| formula | symmetry | functional | mean interband ε2 from 800 to 2500 nm |
|---|---|---|---|
| Nb₂AuC | R3̄m | r2SCAN | 32 |
| SrAg₈Zn₄ | I4/mmm | r2SCAN | 42 |
| Y₂MgRh₄Ge₃ | P4̄m2 | r2SCAN | 33 |
| Zr₃Cu₃Al₂ | P6̄2m | r2SCAN | 35 |
| RhAuGe₂ | R3̄m | r2SCAN | 24 |
| VAgSb | P4/nmm | r2SCAN | 27 |
| BiZr₂Se₆ | C2/m | r2SCAN+rVV10 | 7.2 |
| BaCu₅AuP₂ | P4/mmm | r2SCAN | 15 |
| Ti₂Co₂Pt | P4/mbm | r2SCAN | 44 |
| Sr₂Pd₆BAs | R3̄m | r2SCAN | 30 |
| WRh₄Pt₄ | P1 | r2SCAN | 99 |
| MAX-phase Hf₂SnN | - | r2SCAN | 32 |
| La₈SiBi₃Te₄ | R3̄m | r2SCAN+rVV10 | 1.9 |
| SrGa₄ | I4/mmm | r2SCAN | 23 |
| LaAgAs | P6₃/mmc | r2SCAN | 9.1 |
| Ti₂TaPtN | P4/mmm | r2SCAN | 35 |